Formula, Symmetry, Case, Theory, Remark, Result, measured
HfZr2Ti2N5, "C2/m, monoclinic", +1% biaxial strain parallel to (001), SevenNet-0 (machine-learned potential), -, elastic strain energy 3.183 meV per atom; avg. in-plane stress (+ = tension) 4.495 GPa, -
ordered MoS0.5Se1.5, "P3m1, trigonal", +0.75% biaxial strain parallel to (0001), PBE+D3(BJ), -, lattice parameter a 3.270 Å; length of lattice vector c 12.52 Å; density 6.601 g/cc; avg. NN distance rNN 2.491 Å; smallest first-neighbour distance of molybdenum 2.418 Å; distance from molybdenum to the furthest atom in its first coordination sphere 2.535 Å, -
SnHgSeTe, -, "ultrathin sheet, +2.25% in-plane biaxial strain", DFT-r2SCAN, doubtful, electron affinity 4.6 eV, -
Mg2SnGeO6, "R3, rhombohedral", +2% biaxial strain parallel to (11-20), PBE+D3(BJ), -, CBM effective mass 0.30 m₀, -
NaCu2, Fd-3m, on the lattice of NaAg2, MACE-MPA-0 (machine-learned potential), -, lowest optical phonon frequency at Γ (imaginary shown as negative) -32.29 1/cm, -
NiHfO3, R-3, -, DFT-PBE, doubtful, formation energy -2.3 eV/atom, -
Ge4S5TeSe2, Cm, -, DFT (LDA), -, electronic density of states near the Fermi level (within about 0.4 eV) 0.294 states/eV per atom, -
CaHfAs2, R-3m, +0.5% biaxial strain in the (0001) plane, MACE-MPA-0 (machine-learned potential), -, volume per atom 23 A^3/atom, -
BaZrSi2, "Amm2, orthorhombic", -, MACE-MPA-0 (machine-learned potential), -, isotropic shear modulus μ (Hill approximation) 26.95 GPa; VRH-averaged elastic modulus E 68.21 GPa; νH 0.265; isotropic aggregate VP 4.326 km s⁻¹; transverse wave speed cT in a polycrystalline solid 2.445 km s⁻¹; Debye temperature derived from elastic moduli 272.5 K, -
Pb8Cd2S5Te5, Cm, -2% uniaxial strain along [100], DFT-PBE, -, CBM effective mass 0.25 m₀, -
VSSe, -, "ultrathin sheet, in the unit cell of MoSSe", DFT-PBEsol, -, electronic density of states near the Fermi level (within about 0.2 eV) 0.472 states/eV per atom; spin polarization near the Fermi level -2.01 %; highest spin moment of any atom 0.773 Bohr magnetons, -
Sc2GeSiO7, "Cm, monoclinic", in the unit cell of In2GeSiO7, DFT-PBEsol, -, theoretical minimum direct band gap 4.386 eV, -
rhombohedral bismuth triselenide, -, +2% biaxial strain parallel to (0001), DFT-PBE, doubtful: the gap is so narrow that the bands may be crossed or inverted, theoretical minimum direct band gap 0.063 eV, "unstrained Bi2Se3 (tetradymite, R-3m): band gap 0.27 eV (298 K)"
OsIrSe4, P2/m, -, DFT-PBE, doubtful: it includes the strain energy of another functional's geometry, formation energy 0.0 eV/atom, -
Cd2MnS2Se, P3m1, on the lattice of Cd2ZnS2Se, DFT (LDA), -, theoretical bandgap 0.3 eV, -
Nb2TiVO8, Cmm2, -, HSEsol, -, highest spin moment of any atom 1.515 Bohr magnetons, -